{"formula": "TiN(111)/orthorhombic Hf0.5Zr0.5O2/TiN(111) stack", "case": "N atom (bonded to 4 Ti at 1.85 to 2.42 Å; 2.2 Å from the defect's centre; 0.4 Å into the electrode from the electrode's outer plane that the polarization points towards) at interstitial O (2.6 Å into the electrode from the electrode's outer plane that the polarization points towards) in a stack", "xc": "DFT (r2SCAN)", "remark": "one small model of the interface; a lower structure may be missing; the stack's own moments are left out", "ground-state atoms-in-molecules (AIM) charge on N [e]": -1.55}
{"formula": "interstitial Cl in a non-crystalline In-Ga-Zn mixed oxide (In:Ga:Zn = 2:1:2 by moles of metal)", "xc": "hybrid DFT (HSE06)", "remark": "a learned potential made the glass; not checked against measurements; a lower hop is often missed; one hop doesn't show how mobile it is", "site-to-site standard deviation of the lowest single-hop migration barrier of Cl in charge state -1 [eV]": 0.38}
{"formula": "P21/c HfO2 with 6.25% of the cations replaced by Ba and 6.25% by Mo", "case": "zero pressure, one Hf28Ba2Mo2O64 SQS", "xc": "DFT (LDA)", "remark": "not checked against measurements", "energy relative to the polar orthorhombic Pca2_1 phase [meV per formula unit]": -16.9}
{"formula": "cubic HfN", "sg": "Fm-3m, #225", "case": "In diffusion via vacancies, occupying the N lattice site, associated with a missing N atom", "xc": "DFT (r2SCAN)", "remark": "this method missed its lab check", "diffusion activation energy at constant vacancy concentration [eV]": 2.80}
{"formula": "cluster of 2 platinum atoms on hydroxylated monoclinic HfO2(-111) with terminal and bridging OH densities of 2.3 and 2.3 per nm²", "case": "best structure from the search, no reaction with the substrate", "xc": "rev-vdW-DF2", "remark": "the same calculation in r2SCAN+rVV10 missed its lab check; rests on an intact structure that is metastable against reacting with the surface", "energy per atom to break the cluster up completely into isolated adatoms on the surface [eV]": -0.38, "single-atom removal energy, referenced to an isolated adatom on the surface [eV]": -0.77, "ΔE per atom relative to bulk metal [eV]": 2.54}
{"formula": "CaF2(111) facet", "case": "reaction Ca* + F* + Si(CH3)3(OCH3)(g) → Ca(OCH3)* + SiF(CH3)3(g) at a top Ca atom (originally bonded to 7 F), in-plane supercell area: 1.52 nm2", "xc": "ωB97M-V//r2SCAN+rVV10", "remark": "not checked against measurements", "ligand uptake energy (negative = exothermic) [eV]": 0.28}
{"formula": "α-cristobalite SiO2(101) with 4.9 single silanols per nm²", "case": "band of the Si-O stretch of OH bonded to Si (mixed with the bend of OH bonded to Si; motion of the slab's own bonds; one mode per cell) at the reacting site before the step O-MoCl3(OH)* + H2O → O-MoCl2(OH)2* + HCl (earlier: MoCl5 binds at O-H and loses Cl as HCl, then H2O replaces the grafted group's Cl with OH, releasing HCl), 1.6 nm² cell", "xc": "DFT (PBEsol)", "remark": "not checked against measurements", "IR band intensity per simulation cell (electric field along the surface normal) [km/mol]": 23}
{"formula": "amorphous In-Ga-Zn-O (In:Ga:Zn = 1:4:1)", "case": "O atom (neighbours Ga at 1.83 Å (which has 4 O), Ga at 1.88 Å (5 O), In at 2.14 Å (5 O)), pristine, quenched model 2, 1 eV broadening, energies calibrated against the measured ZnO peak", "xc": "r2SCAN with half a core hole", "remark": "such values missed their lab check; a learned potential made the glass", "O K-edge absorption threshold (taken at a cross-section of 0.25 Mb) [eV]": 532.40, "O K-edge XAS intensity-weighted average energy (IWAE, 528–548 eV) [eV]": 539.18, "oxygen K-edge absorption peak energy (1st of 5 peaks) [eV]": 534.1, "position of the 2nd of 5 oxygen K-edge absorption peaks [eV]": 536.6, "O K-edge XAS peak energy E_peak (3rd of 5) [eV]": 539.6, "oxygen K-edge absorption peak energy (4th of 5 peaks) [eV]": 542.8}
{"formula": "NbAl3", "sg": "I4/mmm", "case": "interstitial Cl, under 1 bar of Cl2, if no compound forms", "xc": "RPBE on rescaled r2SCAN geometries", "remark": "not checked against measurements", "base-10 logarithm of the solid solubility of chlorine at 100 °C in atoms per matrix atom": -74.3, "base-10 logarithm of the solid solubility of chlorine at 400 °C in atoms per matrix atom": -43.0, "base-10 logarithm of the solid solubility of chlorine at 800 °C in atoms per matrix atom": -28.5}
{"formula": "the product complex of the gas-phase reaction MoOCl4 + Si(OH)3(Si(OH)3) → MoO(Si(OH)3)Cl3 + SiCl(OH)3", "case": "singlet; second reactant: a molecular model of an oxygen vacancy, which is an Si-Si bond; surface modeled: silica", "xc": "ωB97X-D3(BJ)", "r_Mo–Cl (bond cleaved in the reaction) [Å]": 5.21, "Mo-Cl Mayer bond order (bond broken by the reaction)": 0.00, "length of the Si-Si bond cleaved in the reaction [Å]": 3.81, "Mayer bond order of the Si-Si bond cleaved in the reaction": 0.00, "Mo-Si bond distance (bond that forms during the reaction) [Å]": 2.59, "Mayer bond order (MBO) of the Mo–Si bond created during the reaction": 0.76}
{"formula": "Si vacancy–H complex near the Si4O5N2/Si(001) interface", "case": "at a depth of 1.0 Å in the Si from interface 1", "xc": "hybrid DFT (HSE06)", "remark": "one site in one model; the passivant doesn't stay bonded at the defect; the defect moves or rebonds away from this site; this method missed its lab check", "thermodynamic charge-state transition energy (+1/0) from the top of the silicon valence band [eV]": 0.76}
{"formula": "Ru atom at the Mo/Ta coincidence interface with Mo(110) ∥ bcc Ta(110)", "case": "one impurity atom per 0.63 nm², near-coincidence match of 9:8 surface cells, in-plane rotation 19.5°, misfit accommodated by straining the tantalum 1.1% and 1.1%", "xc": "DFT (r2SCAN)", "remark": "not checked against measurements; an idealized interface, with no sites tried inside the Ta; an atom of the conductor has entered the other material", "min E_seg vs. substitutional solute in bulk Mo (E_seg < 0: segregation favored) [eV]": -1.31}